Computed values

Crystal & System & Method & Remark & Result \\
\hline
freestanding (001)-oriented monoclinic HfO₂ (P21/c) thin film with a thickness of 6 cation layers & 2×1 cell, bare, doped with 2 Y for Hf and 1 O vacancy per 53 Å² cell, dopants in the second cation layer & r²SCAN+rVV10 & this method missed its lab check; includes a move of the O vacancy to the surface; the doped film is only metastable with the dopants in the middle & E_seg(Y) relative to the slab's central layers (negative means segregation is preferred) -0.469 eV per Y \\
the reaction IrCp(CO)* → Ir(Cp)* + CO* on Ir(211) & - & harmonic transition-state theory on optB88-vdW//rev-vdW-DF2 & the same calculation in rev-vdW-DF2 missed its lab check on barriers & log10(kf/s⁻¹) at 200 °C 7.2; log10(kf/s⁻¹) at 300 °C 8.3; log10(kf/s⁻¹) at 400 °C 9.0; log10 kb (s⁻¹ per site, unit coverages) at 300 °C 3.3 \\
YCp3 adsorbed on bare Cu(111) & non-dissociative adsorption, θ = 1.14 nm⁻² & rev-vdW-DF2 & the same calculation in r2SCAN+rVV10 missed its lab check & ΔE_ads (negative means binding) -0.82 eV \\
Ti(N(CH3)2)3Cp adsorbed on Si-terminated C49-TiSi2(021) (axes a < c < b) & - & rev-vdW-DF2 & - & minimum adsorbate–surface N–Si distance 2.01 Å; maximum Ti-N bond length within the adsorbate 2.23 Å; maximum C-N bond length within the adsorbate 1.49 Å; maximum Ti-C bond length within the adsorbate 2.40 Å; maximum C–C bond distance in the adsorbate 1.42 Å \\